DFT results

With DFT-r2SCAN, we obtain for Fe8SbSn3Ti4 [Pm-3m] a net magnetic moment of 0.00 μB/atom.
With DFT-r2SCAN, we obtain for CuO2V [R-3m] a shear modulus of 58 GPa and a Young's modulus of 157 GPa.